- CaAuB (P6̄m2), keeping the CaIrB lattice: rVV10 average DOS within approximately ±0.2 eV of the Fermi level 0.604 states/eV per atom
- BaMgGaSn₂ (I4̄m2): SCAN+rVV10 average DOS within approximately ±0.2 eV of the Fermi level 0.406 states/eV per atom
- HfRuNiZn (Pmmm): vdW-DF average DOS within approximately ±0.2 eV of the Fermi level 0.197 states/eV per atom, mean Fermi velocity ⟨v_F⟩ 4.448 10⁵ m/s
- Hf₂ZrSeTe₅ (P3m1), external pressure of 8 GPa: r2SCAN+rVV10 average DOS within approximately ±0.2 eV of the Fermi level 0.253 states/eV per atom
- FeAu₅ (Cmmm): r2SCAN+rVV10 average DOS within approximately ±0.2 eV of the Fermi level 0.431 states/eV per atom, spin polarization near the Fermi level -42.33 %, maximum local spin moment 3.412 μ_B
- Pd2In3 (P-3m1), -1.6% biaxial strain in the (0001) plane: TM average DOS within approximately ±0.2 eV of the Fermi level 0.275 states/eV per atom
- Ti₅Ag (Cmmm): r2SCAN+rVV10 average DOS within approximately ±0.2 eV of the Fermi level 1.396 states/eV per atom
- W₃N (P6₃22), keeping the Ti₃N lattice: r2SCAN meta-GGA average DOS within approximately ±0.2 eV of the Fermi level 0.490 states/eV per atom
- Zr₂AuAg (Cmmm): r2SCAN+rVV10 average DOS within approximately ±0.2 eV of the Fermi level 0.981 states/eV per atom, mean Fermi velocity ⟨v_F⟩ 5.210 10⁵ m/s
- CaCu4In (F-43m), +1.5% uniaxial strain along [001], other dimensions held: GGA-PBEsol average DOS within approximately ±0.2 eV of the Fermi level 0.480 states/eV per atom, energy relative to the unstrained structure 1.571 meV atom⁻¹, applied uniaxial stress (σ > 0 for tension) 2.160 GPa
- Pd₅In₂Cu (I4/mmm): HSE12 (remark: doubtful) average DOS within approximately ±0.2 eV of the Fermi level 0.225 states/eV per atom
- ZrAgGe₂ (P4/nmm): HSE12s (remark: doubtful: the k-mesh, or the interpolation on it, may be too coarse) average DOS within approximately ±0.2 eV of the Fermi level 0.396 states/eV per atom
- YScIn₂N₄ (Cmmm): GGA-PBEsol average DOS within approximately ±0.2 eV of the Fermi level 0.037 states/eV per atom
- Ti2HfMoC4 (P2/m), on the lattice of Ti2WMoC4: AM05 average DOS within approximately ±0.2 eV of the Fermi level 0.348 states/eV per atom
- FeCo₂Sb (I4/mmm), -1.5% isotropic strain within the (001) plane: GGA-PBEsol average DOS within approximately ±0.2 eV of the Fermi level 1.118 states/eV per atom, mean Fermi velocity ⟨v_F⟩ 2.374 10⁵ m/s, spin polarization near the Fermi level -43.10 %, maximum local spin moment 2.635 μ_B, energy relative to the unstrained structure 3.087 meV atom⁻¹, half-trace of the in-plane stress tensor (compression negative) -1.849 GPa
- PtSnO (P3m1): HSE06 hybrid DFT average DOS within approximately ±0.2 eV of the Fermi level 0.215 states/eV per atom, mean Fermi velocity ⟨v_F⟩ 5.239 10⁵ m/s
- MnP (Cmcm): PBEsol+SOC average DOS within approximately ±0.2 eV of the Fermi level 0.762 states/eV per atom
- NbTiC₂ (Pmmn): SG4 average DOS within approximately ±0.2 eV of the Fermi level 0.311 states/eV per atom
- Ag2Ga3Al3 (R32): DFT-LDA average DOS within approximately ±0.2 eV of the Fermi level 0.329 states/eV per atom
- ZrSi₂CGe₂ (Imm2): r2SCAN meta-GGA average DOS within approximately ±0.2 eV of the Fermi level 0.281 states/eV per atom
- MgNi2Al (P4/mmm), +2.25% uniaxial strain along [110]: HSE06 hybrid DFT average DOS within approximately ±0.2 eV of the Fermi level 0.265 states/eV per atom, mean Fermi velocity ⟨v_F⟩ 10.08 10⁵ m/s, energy relative to the unstrained structure 3.068 meV atom⁻¹, applied uniaxial stress (σ > 0 for tension) 2.963 GPa
- TiGaTa₂C₄ (P2/m): GGA-PBEsol average DOS within approximately ±0.2 eV of the Fermi level 0.228 states/eV per atom, G_H 156.5 GPa, isotropic Young's modulus in the Voigt–Reuss–Hill (VRH) scheme 394.4 GPa, ν_VRH 0.260, longitudinal sound velocity v_l (polycrystalline) 6.838 km s⁻¹, isotropic aggregate V_S 3.895 km s⁻¹
- MgPd₂Ag₃ (P6/mmm): HSE06 hybrid DFT average DOS within approximately ±0.2 eV of the Fermi level 0.243 states/eV per atom, G_H 33.03 GPa, isotropic Young's modulus in the Voigt–Reuss–Hill (VRH) scheme 88.41 GPa, second-order elastic constant C11 128.6 GPa, second-order elastic constant C12 82.14 GPa, second-order elastic constant C13 54.76 GPa
- In3Al2P4Sb (R3m), +4.5% biaxial strain in the (0001) plane: optB86b-vdW average DOS within approximately ±0.2 eV of the Fermi level 0.034 states/eV per atom